First-principles data

PBEsol (partly with r2SCAN force constants) + T-matrix and Boltzmann transport predicts that Ti at a substitutional site in diamond (carbon) (uncharged) (remark: the same calculation in r2SCAN missed its lab check; from a small supercell, whose images affect the defect strongly) has a κ_ph (T = 300 K, n_def = 1 × 10¹⁷ cm⁻³) of 2290 W/m·K, a phonon heat conductivity for 1 × 10¹⁸ defects per cubic centimetre at 300 K of 2130 W/m·K, a κ_ph (T = 300 K, n_def = 1 × 10¹⁹ cm⁻³) of 1440 W/m·K and a lattice thermal conductivity at 300 K for a defect concentration of 1 × 10²⁰ cm⁻³ of 563 W/m·K.

PBEsol (partly with r2SCAN force constants) + T-matrix and Boltzmann transport gives Ag on In's site in bixbyite In2O3 (Ia-3) (C2-symmetric In site, neutral, 1e20 defects/cm³) (remark: the same calculation in r2SCAN missed its lab check; the change in the bonds probably reaches beyond the atoms calculated) a k_L (T = 300 K, boundary scattering length 20 nm) of 3.47 W/m·K, a k_L (T = 300 K, boundary scattering length 100 nm) of 5.78 W/m·K and a k_L (T = 300 K, boundary scattering length 1000 nm) of 9.71 W/m·K.

HSE06 (partly with r2SCAN force constants) + T-matrix and Boltzmann transport gives interstitial Li in corundum-type gallia (1E20 defects/cc, defect charge +1, free-carrier scattering off) (remark: the same calculation in r2SCAN missed its lab check on dopants that give free carriers; the defect's scattering is probably a little low) a 300 K lattice thermal conductivity k_⊥c of 13.4 W/m·K and a lattice contribution to the thermal conductivity in the c direction at 300 K of 14.6 W/m·K.

PBEsol (partly with r2SCAN force constants) + T-matrix and Boltzmann transport gives Gd on Si's site in 3C-SiC (F-43m) (charge -1, no free-carrier scattering, 1e20 defects/cm³) (remark: the same calculation in r2SCAN missed its lab check on dopants that give free carriers; the defect's scattering is probably a little low; from a small supercell, whose images affect the defect strongly) a lattice thermal conductivity at 300 K with defect scattering from force-constant changes only of 227 W/m·K.